DFT results

formula	space group	system	theory	remark	result
aqueous cleavage of the Si-N bond of Si(OPO(OH)2)(OH)2-NHSiH3 (a cluster model of nitride in phosphoric acid) by HF	-	plus 3 explicit H2O, etchant conc. 1 M, proceeding associatively	LC-ωPBE-D3(BJ)/SMD//B3LYP-D4	this method missed its lab check	Gibbs energy of the reactant complex relative to the separated reactants (25 °C) -13.8 kJ/mol; Gibbs energy of the first transition state relative to the separated reactants (Si-F forms, 25 °C) 14.0 kJ/mol; Gibbs energy of the intermediate relative to the separated reactants (adduct, 25 °C) -38.5 kJ/mol; Gibbs energy of the second transition state relative to the separated reactants (Si-N breaks, 25 °C) -19.1 kJ/mol; Gibbs energy of the product complex relative to the separated reactants (25 °C) -71.3 kJ/mol
H3PO4 attack on a Ge(OH)3-OGeH3 cluster representing GeO2 with Ge–O bond rupture in aqueous medium	-	plus 3 explicit H2O, etchant conc. 1 M, proceeding associatively	ωB97M-V/SMD//B3LYP-D4	this method missed its lab check	electronic energy of the product complex relative to the separated reactants -51.9 kJ/mol
a-InGaZnO4 (6.9 OH/nm²)	-	surface In atom (bonded to 5 O, and to Cl of the adsorbate; 1.2 Å below the adsorbate-free surface's top heavy atom) beside intact adsorbed TaCl5, coverage 0.86 × 10¹⁴ cm⁻²	r2SCAN+rVV10	one small patch, and a learned potential made the glass; the surface is metastable, as it has a lower form; at best metastable, as a reacted form is lower; a bond of the surface opens	shortest bond length In-O 2.04 Å; longest bond length In-O 2.26 Å; bond length In-Cl (to the adsorbate) 2.59 Å
Au2InGa2	P63/mmc	-	r2SCAN with spin–orbit coupling + Boltzmann transport	the same calculation in r2SCAN missed its lab check	phonon-limited resistivity at 673 K (along a) 23.4 μΩ cm; phonon-limited resistivity at 673 K (along c) 59.2 μΩ cm; phonon-limited resistivity at 673 K (averaged over directions) 29.3 μΩ cm
acetic acid adsorbed on a free monolayer of MoS2, with one top S in 16 missing	-	molecular adsorption, coverage 0.72 nm⁻²	rev-vdW-DF2//r2SCAN+rVV10	not checked against measurements	adsorption energy (negative if bound) -0.35 eV
the aqueous cleavage of the Si-O bond of SiF3-OSiH3 (a cluster model of SiO2) by water (helped by H2PO4⁻)	-	3 further explicit waters, etchant at 1 mol/L, associative path	ωB97M-V/SMD//B3LYP-D4	this method missed its lab check	Gibbs energy of the product complex relative to the separated reactants (25 °C) 6.3 kJ/mol
zincblende indium phosphide	-	missing phosphorus atom, charge 0, spin 1/2, about D2d symmetry, nucleus: In with 3 P at 2.57 to 2.65 Å, with the most spin, mean of 4 alike	PBEsol on HSE06 geometries	this charge is never the stable one; a mean over unlike nuclei or directions; the isotropic part lacks core polarization	isotropic ¹¹⁵In hyperfine coupling a 874 MHz; axial ¹¹⁵In hyperfine coupling b (A∥ = a + 2b) 28.9 MHz
the reaction Co(acac)3(g) + SiH4(g) → CoSi(s) + 9/4 CH3CHCHC(CH3)O(g) + 15/4 CO(g) + 7/2 H2(g)	-	acac: acetylacetonate	RPBE//rev-vdW-DF2	this method missed its lab check, putting depositions too far uphill	electronic reaction energy 3.36 eV; reaction free energy with each gas at 1 bar (200 °C) -2.95 eV; reaction free energy with each gas at 1 bar (300 °C) -4.10 eV; reaction free energy with each gas at 1 bar (400 °C) -5.25 eV